First-principles data

## zinc-blende GaP (space group F-43m), Pt on Ga's site
r2SCAN results
shortest Pt–P bond length, q = +1: 2.30 angstrom
Pt displacement from the ideal lattice site, charge state +1: 0.16 angstrom
shortest Pt–P bond length, q = 0: 2.32 angstrom
Pt displacement from the ideal lattice site, charge state 0: 0.13 angstrom
shortest Pt–P bond length, q = -2: 2.31 angstrom
Pt displacement from the ideal lattice site, charge state -2: 0.07 angstrom

## tetragonal ordered In0.5Al0.5P (space group #115), platinum-for-aluminum substitution
HSE06 results
shortest Pt–P bond length, q = -2: 2.36 angstrom
Pt displacement from the ideal lattice site, charge state -2: 0.01 angstrom